First-principles data

At the optB88-vdW level, Ge₂PN₃ (P2₁) (remark: doubtful: it relaxed to a cell whose proportions differ from the given one's by over 8%) shows an energy relative to the composition-weighted average of GeN₂ and GeP₂ in their Pa3̄ forms of 168.6 meV atom⁻¹.
At the PET-OMAD-S (machine-learned potential) level, Ge₂P₃N (P2₁) (remark: doubtful: the cell and its end members may not have kept one structure) shows an energy relative to the composition-weighted average of GeN₂ and GeP₂ in their Pa3̄ forms of 89.31 meV atom⁻¹.